triclinic C5H15NO7P2 [P-1] by r²SCAN+rVV10 -> theoretical Eg 6.6 eV
monoclinic C8H18Cl4N2O4Pt [P21/c] by HSE06 hybrid DFT -> theoretical Eg 3.7 eV
rhombohedral MgMn2B2O6 [R-3] by HSE06 hybrid DFT -> theoretical Eg 4.9 eV
monoclinic Pr2CeCs2Se6 [C2/m] by HSE06 hybrid DFT (remark: 4f levels left out) -> theoretical Eg 2.1 eV
Sr4ZnRe2O12 [R-3m] by HSE06 hybrid DFT -> theoretical Eg 3.3 eV
monoclinic Ag2Sr3I8 [C2/m] by r²SCAN+rVV10 -> theoretical Eg 3.2 eV
Y3Ir2Ge4 [C2/m] by r2SCAN meta-GGA -> theoretical Eg 0.0 eV
orthorhombic TlNa4Cl5 [Immm] by HSE06 hybrid DFT -> theoretical Eg 3.8 eV
tetragonal Ru4FeSr10O20 [I4/m] by HSE06 hybrid DFT -> theoretical Eg 0.3 eV
orthorhombic AgY4Te3 [Cmmm] by r²SCAN+rVV10 -> theoretical Eg 0.0 eV
alpha-Cd3TeO6 by r2SCAN meta-GGA -> theoretical Eg 1.4 eV
hexagonal NiRbBr3 [P63/mmc] by HSE06 hybrid DFT -> theoretical Eg 3.6 eV
cubic AlFeMnTa [F-43m] by r2SCAN meta-GGA -> theoretical Eg 0.0 eV
triclinic C24H37AuCl4O10 [P-1] by HSE06 hybrid DFT -> theoretical Eg 1.2 eV
tetragonal Zn3FeLa4 [P4/mmm] by r2SCAN meta-GGA -> theoretical Eg 0.0 eV
monoclinic Ti3GeO7 [P21/m] by HSE06 hybrid DFT -> theoretical Eg 3.0 eV
monoclinic Mn2MgAsO4 [C2/c] by HSE06 hybrid DFT -> theoretical Eg 0.1 eV
monoclinic Sn2NpNa3Se6 [C2/m] by HSE06 hybrid DFT -> theoretical Eg 0.0 eV
monoclinic TcKF5 [C2/c] by r2SCAN meta-GGA -> theoretical Eg 1.9 eV
orthorhombic ClO2GeF5 [C2221] by HSE06 hybrid DFT -> theoretical Eg 3.9 eV
triclinic C11H10N2O3S [P-1] by HSE06 hybrid DFT -> theoretical Eg 2.0 eV
CaCo2(PO4)2 [P-1] by HSE06 hybrid DFT -> theoretical Eg 4.8 eV
LaY5Au4 [P4/mmm] by r2SCAN meta-GGA -> theoretical Eg 0.0 eV
orthorhombic Ga2InAgBa [Imm2] by r2SCAN meta-GGA -> theoretical Eg 0.0 eV
tetragonal MnKFr2F6 [I4/mmm] by HSE06 hybrid DFT -> theoretical Eg 3.6 eV
tetragonal CuAgRb2Cl6 [I4/mmm] by HSE06 hybrid DFT -> theoretical Eg 0.0 eV
triclinic C14H8F16I2N2 [P-1] by HSE06 hybrid DFT -> theoretical Eg 5.5 eV
triclinic C26H28Cl2CuN4Se4 [P-1] by HSE06 hybrid DFT -> theoretical Eg 2.8 eV
monoclinic CuZnSe2O6 [P21/c] by r²SCAN+U -> theoretical Eg 1.8 eV
tetragonal GaIrNiZr [I-4m2] by r2SCAN meta-GGA -> theoretical Eg 0.0 eV
tetragonal Al2Os2GdB [P4/mmm] by r2SCAN meta-GGA -> theoretical Eg 0.0 eV
Na2LaPuS4 [P2/m] by HSE06 hybrid DFT -> theoretical Eg 2.2 eV